formula  symmetry  case  functional  remark  result  measured
DyMnGe  Pnma  -  DFT-r2SCAN  -  mass density 8.14 g cm⁻³; formation energy ΔEcp relative to the most competing phases -13 meV per atom; N(EF) 0.84 per eV per atom  -
Hf3AlC2 MAX phase  P63/mmc  -  r2SCAN+rVV10  -  average volume per atom 15.1 Å3/atom  -
laihunite (Fe3Si2O8)  -  temperature: 300  DFT-HSE06  without scattering by spins  largest principal value of the lattice thermal conductivity tensor at 300 K (HSE06, phonon BTE) 6.75 W/(m K); isotropic average of κl at 300 K in the absence of isotopic disorder (HSE06 Boltzmann transport calculation) 6.10 W/(m K); a-axis lattice thermal conductivity at 300 K (BTE, HSE06) 5.80 W/(m K); phononic thermal conductivity κph parallel to the crystallographic b axis at 300 K from the BTE at the HSE06 level 6.75 W/(m K); HSE06 lattice thermal conductivity κ_lat in the c direction at 300 K from the phonon Boltzmann equation 5.74 W/(m K)  -
Hf9W4As  P63/mmc  -  DFT-r2SCAN  -  magnetization M 0.00 Bohr magnetons per atom  -
BaTi(PO4)2  C2/m  -  an optimally tuned hybrid with spin-orbit coupling  -  computed energy gap 6.01 eV  BaTi(PO4)2 (phase not stated): band gap 3.8 eV (298 K)
rutile IrO2  -  -  the bands' velocities (r2SCAN, with PBEsol's spin-orbit correction)  -  plasma frequency (r2SCAN, with any SOC correction) 3.32 eV  -
cubic spinel ZnIn2O4  -  -  DFT-r2SCAN  -  computed Kane energy EP of the lowest direct interband transition 0.00 eV  -
YInS3  Cmc21  -  HSE06+D3  -  magnetization M 0.00 Bohr magnetons per atom  -
Pd5Te2  C2/m  (20-1) surface  r2SCAN+rVV10  -  work function Φ 4.63 eV  -
Hf7Rh3  P4/mmm  -  DFT-r2SCAN  -  mass density 13.69 g cm⁻³; formation energy ΔEcp relative to the most competing phases 9 meV per atom; atomisation energy per atom 6.70 eV atom⁻¹; N(EF) 0.86 per eV per atom  -
Sr2Bi2O2Se3  C2/m  element: O, hole: whole  r2SCAN, with a whole hole  -  position of the first maximum in the first derivative of the full-core-hole O K-edge XAS spectrum 530.2 eV; O K-edge first-peak energy with a full core hole 530.7 eV; full-core-hole (FCH) O 1s photoabsorption cross section at the lowest-energy peak 0.998 Mb; O K-edge XANES main peak position with a full core hole 530.7 eV  -
CaCu2SiTeSe3  Cm  (010) slab  DFT-r2SCAN  -  surface formation energy 0.45 J m-2  -
ZrTi2Ni  Cmcm  -  DFT-r2SCAN  -  G-modulus 46 GPa; tensile modulus 123 GPa  -
B20 RuGe  -  (110) slab  DFT-r2SCAN  -  surface formation energy 1.81 J m-2  -
Ga2GeTe  I-42d  -  DFT-r2SCAN  -  computed smallest direct gap 0.69 eV; computed E_gap with SO coupling 0.52 eV  -
ordered CdSnSb1.5P0.5  C2  (31-1) slab  DFT-r2SCAN  -  surface formation energy 0.44 J m-2  -